Co7Ge2 (P-3m1) by r2SCAN → formation energy 0.00 eV/atom